{"formula": "freestanding (001)-oriented HfO2 thin film 6 cation layers thick, cut from the ferroelectric orthorhombic Pca2_1 phase", "case": "bulk polarization along c, both surfaces with 2 HF adsorbed apiece per 26 Å² cell, surface polarity assigned as cleaved", "xc": "HSE06 on r2SCAN+rVV10 geometries", "remark": "not checked against measurements; the film left that phase as it relaxed, and what it became depends on the search; rough, as the bare film leaves this phase", "mean HF uptake energy per molecule, relative to the adsorbate-free film (negative if downhill) [eV]": -1.990}
{"formula": "free-standing Hf0.5Zr0.5O2 slab (parent phase: tetragonal P42/nmc, orientation: (112), cation layers: 8)", "case": "indexed using lattice parameters 3.6, 3.6 and 5.2 Å, alternating planes of hafnium and zirconium, uptake of 3 NH3 per 37 Å² cell on each face", "xc": "r2SCAN+rVV10", "remark": "not checked against measurements; it may have no barrier to the lower form; rough, as the bare film leaves this phase; only metastable", "mean NH3 uptake energy per molecule, relative to the adsorbate-free film (negative if downhill) [eV]": -0.980}
{"formula": "freestanding (001)-oriented ZrO2 thin film 6 cation layers thick, cut from the ferroelectric orthorhombic Pca2_1 phase", "case": "polar axis c, with 1 × (O added as a peroxide) on each face per 27 Å² cell, faces named by its polarization as cut", "xc": "one-shot HSE06 on r2SCAN+rVV10 orbitals and geometries", "remark": "not checked against measurements; the film left that phase as it relaxed, and what it became depends on the search; rough, as the bare film leaves this phase", "adsorption energy per O atom as peroxide, relative to the bare film and O2 (negative if favorable) [eV]": 0.078}